2H-molybdenum disulphide [P6_3/mmc, No. 194], V_Mo⁰ defect, in-plane strain: +2.4% biaxial, plane: (0001), cell size: 24 atoms, μ_Mo at the Mo-rich limit by LDA (remark: doubtful: it includes the strain energy of another functional's geometry) → defect formation energy 7.0 eV
spinel zinc gallate [Fd-3m, No. 227], V_O⁰ defect, 28-atom simulation cell, with respect to the elemental phases by r2SCAN → defect formation energy 5.4 eV
ordered Sn0.5Ge0.5Sb2Te4 [P-1, No. 2], Sb_Te⁰ defect (site 1 of 4), 28-atom simulation cell, with respect to the elemental phases by PBE (remark: doubtful: it includes the strain energy of another functional's geometry) → defect formation energy -0.2 eV
ordered Ga0.5Al0.5P0.5Sb0.5 [Cm, No. 8], V_Sb⁰ defect, -1.5% biaxial strain in the (10-10) plane of the ordered structure, 36-atom supercell, referenced to the pure elements by PBEsol+D3 (remark: doubtful: it includes the strain energy of another functional's geometry) → defect formation energy 1.9 eV
Pt4GeSi [C2/m], neutral Ge vacancy, 24-atom cell, from the pure elements by PBEsol → defect formation energy 2.4 eV
S4Se4TaW3 [P3m1, No. 156], O_i⁰ defect, 36-atom simulation cell, with respect to the elemental phases by LDA (remark: doubtful: it includes the strain energy of another functional's geometry) → defect formation energy -1.5 eV
SnO2 (tin dioxide) [P4_2/nmc, No. 137], F_i⁰ defect, Sn-rich limit, 24-atom supercell by PBE → defect formation energy 1.3 eV
InScAl4N6 [P3m1], neutral Sc-on-Al antisite (site 3 of 4), 36-atom cell, from the pure elements by PBEsol → defect formation energy -0.4 eV
ordered Ge0.75Si0.25O2 [Immm, No. 71], V_O⁰ defect (site 1 of 3), 36-atom simulation cell, with respect to the elemental phases by WC (remark: doubtful: it includes the strain energy of another functional's geometry) → defect formation energy 4.3 eV
ordered W0.5Mo0.5N [P3m1, No. 156], V_Mo⁰ defect (site 2 of 2), 32-atom simulation cell, with respect to the elemental phases by PET-OMat-S (machine-learned potential) → defect formation energy -0.3 eV
lanthanum palladium germanide (LaPd2Ge2) [I4/mmm, No. 139], La_Pd⁰ defect, 25-atom simulation cell, with respect to the elemental phases by SevenNet-l3i5 (machine-learned potential) → defect formation energy 1.6 eV
lead germanide (PbGe7) [P3m1, No. 156], F_i⁰ defect, Ge-rich limit, 32-atom supercell by PBE → defect formation energy -2.3 eV
tin silicide (SnSi2) [P3m1, No. 156], V_Sn⁰ defect (site 2 of 4), Sn-rich limit, 36-atom supercell by PBEsol → defect formation energy 2.1 eV
InAlPSb [R3m], neutral In-on-Al antisite, 28-atom cell, from the pure elements by LDA → defect formation energy 0.2 eV
N2SeTh2 [I4/mmm, No. 139], V_Th⁰ defect, 25-atom simulation cell, with respect to the elemental phases by r2SCAN+D3(BJ)-ATM (remark: doubtful: it includes the strain energy of another functional's geometry) → defect formation energy 13.0 eV
ordered CdSe0.5Te0.5 [R3m, No. 160], Te_Se⁰ defect, 28-atom simulation cell, with respect to the elemental phases by TPSS (remark: doubtful: it includes the strain energy of another functional's geometry) → defect formation energy 0.4 eV